Computed values

Crystal, Space group, Case, Theory, Remark, Result
rhombohedral perovskite potassium metaniobate, -, "Se(Nb) center, 1 in 9", PBEsol, -, total spin magnetic moment of the cell 1 μ_B; largest single-site spin moment (m_max) 0.137 μ_B
barium zirconium oxide (BaZrO₃), "I4/mcm, no. 140", "Ca(Zr) center, 8.33% Ca", r2SCAN, -, total spin magnetic moment of the cell 2 μ_B; largest single-site spin moment (m_max) 0.099 μ_B
triiron aluminide (Fe₃Al), "Fm-3m, no. 225", "Re(Fe) center (next to 8 Fe), 1 in 24", r2SCAN, doubtful, total spin magnetic moment of the cell 56.81 μ_B
Zn₃In₂Ge₃N₈, "Pm, no. 6", "neutral V(N) center (site 2 of 8), 32-atom cell", PBEsol, doubtful, total spin magnetic moment of the cell 0.116 μ_B; largest single-site spin moment (m_max) 0.007 μ_B
NaSrRu2O6, Pmc21, "neutral Na vacancy, 40-atom cell", HSE12, doubtful, total spin magnetic moment of the cell 21 μ_B
c-boron nitride, -, "Hg(B) center, 1 in 27", PBEsol, "doubtful: the moment doesn't fit the electron count, so bands are partly filled on this k-mesh", total spin magnetic moment of the cell 0.540 μ_B; largest single-site spin moment (m_max) 0.092 μ_B
ZrSnPtS6, P3m1, "Ta substituting for Zr, 1 in 4", B3LYP, doubtful, total spin magnetic moment of the cell 0.500 μ_B; largest single-site spin moment (m_max) 0.158 μ_B
potassium silver antimonide (K₃Ag₃Sb₂), "R-3m, no. 166", "neutral V(Ag) center, 32-atom cell", r2SCAN+rVV10, -, total spin magnetic moment of the cell 1 μ_B; largest single-site spin moment (m_max) 0.187 μ_B
vacancy-ordered double perovskite rubidium hexaiodotellurate(IV), "P4/mnc, no. 128", "neutral I(Te) center, 36-atom cell", r2SCAN+D4, -, total spin magnetic moment of the cell 1 μ_B; largest single-site spin moment (m_max) 0.303 μ_B
ilmenite nickel titanium trioxide, -, "N(O) center, 1 in 24", PBEsol, not the ground state, total spin magnetic moment of the cell 15 μ_B; largest single-site spin moment (m_max) 1.504 μ_B
LuH2O2Cl, Pnma, "N substituting for O (site 2 of 2), 12.5% N", PBEsol, -, total spin magnetic moment of the cell 1 μ_B
In4AlSb5, I-4, "Ti substituting for Al, 1 in 4", r2SCAN, -, total spin magnetic moment of the cell 1 μ_B; largest single-site spin moment (m_max) 0.950 μ_B